We ran r²SCAN on Zr2Co2Ni (Immm) and found that its softest optical mode frequency at q = 0 (negative if unstable) is 108.8 cm-1.
We ran PBEsol on tetragonal Ga6AlSb7 (I-4m2) and found that its softest optical mode frequency at q = 0 (negative if unstable) is 35.10 cm-1, its isotropic average of the lattice thermal conductivity tensor at 300 K is 23.68 W/m-K, its κ_ph(300 K) perpendicular to the c axis is 26.62 W/m-K and its average lattice thermal conductivity of the isotopically pure crystal at 300 K is 24.16 W/m-K.
We ran PET-MAD-S 1.6 (machine-learned potential) on rhombohedral SrCa3Ag6Ga2 (R3m) and found that its softest optical mode frequency at q = 0 (negative if unstable) is 46.52 cm-1.
When orthorhombic Ta7Mo (Cmmm) (-1.6% biaxial strain in the (010) plane) is calculated with PET-OMat-S (machine-learned potential), the softest optical mode frequency at q = 0 (negative if unstable) is 88.73 cm-1.